DFT results

r2SCAN+rVV10 run on ordered Mg0.5Hg0.5Se (space group C2/m) finished: energy above the ground-state hull = 75 meV atom⁻¹, cohesive energy per atom = 2.78 eV/atom, ρ = 6.54 g/cm^3, E_form (SOC) = -0.790 eV/atom
DFT (r2SCAN) run on CaPt4Si12 (space group Im-3) finished: mean atoms-in-molecules (AIM) basin volume for Ca = 13.8 Å^3, mean atoms-in-molecules (AIM) basin volume for Pt = 24.2 Å^3, mean atoms-in-molecules (AIM) basin volume for Si = 15.2 Å^3
DFT (r2SCAN) run on NiPS (space group P213) finished: bulk modulus B = 120 GPa
DFT (r2SCAN) run on YPd2Pt (space group P4/mmm) finished: V/N = 17.2 Å3/atom
DFT (r2SCAN) run on Na3AgU2S6 (space group C2/m) finished: magnetization M = 0.33 μB per atom
DFT (r2SCAN) run on MoFe2GaN (space group P4/mmm) finished: modulus of the nitrogen nuclear quadrupole coupling e²Qq/h = 1.07 MHz, highest nuclear quadrupole resonance frequency of nitrogen = 0.804 MHz
r2SCAN+rVV10 run on Cs2SnAs (space group Pbcm) finished: orbital-resolved DOS at EF for Sn 5s (eV⁻¹ per Sn atom) = 0.029, orbital-resolved DOS at EF for Sn 5p (eV⁻¹ per Sn atom) = 0.22, orbital-resolved DOS at EF for As 4s (eV⁻¹ per As atom) = 0.001, orbital-resolved DOS at EF for As 4p (eV⁻¹ per As atom) = 0.079
DFT (r2SCAN) run on Fe3Al2Si4 (space group Cmcm) finished: L* (CIELAB colour) = 71, CIELAB red-green coordinate a* = 0.00, CIELAB b* = -1, CIE 1976 a,b chroma = 1
DFT (r2SCAN) run on Mg2CuAl3 (space group P63/mmc) finished: L* (CIELAB colour) = 90, CIELAB red-green coordinate a* = 0.00, CIELAB b* = -1, CIE 1976 a,b chroma = 1
DFT (r2SCAN) run on MgCrAu6 (space group P4/mmm) finished: L* (CIELAB colour) = 84, CIELAB red-green coordinate a* = 4, CIELAB b* = 10, CIE 1976 a,b chroma = 10
r2SCAN+rVV10 run on Ag5Cl7 (space group P-1) finished: nearest-neighbour Ag–Cl distance = 2.48 Å
DFT (r2SCAN) run on Hf2V2C3 (space group C2/m) finished: C11 = 380 GPa, C12 = 126 GPa, C13 = 146 GPa, C22 = 442 GPa, C23 = 76.6 GPa, C33 = 423 GPa
DFT (r2SCAN) run on calcium zirconium sulfide (space group Pnma) finished: ratio of bulk to shear moduli (K/G) = 2.18, longitudinal wave speed cL = 5.71 km s⁻¹, shear sound velocity = 3.05 km s⁻¹, average sound velocity = 3.40 km s⁻¹, Debye characteristic temperature = 368 K, minimal lattice thermal conductivity (k_min) = 0.87 W m-1 K-1
r2SCAN+rVV10 run on CaAc2TlN (space group P4/mmm) finished: ρλ along the worst axis = 101 ×10⁻¹⁶ Ω m²
DFT (r2SCAN) run on GeRuS (space group Pmn21) finished: ΔHf = -0.50 eV/atom
r2SCAN+U run on LaY3Ti4O12 (space group Pm) finished: magnetization = 0.20 T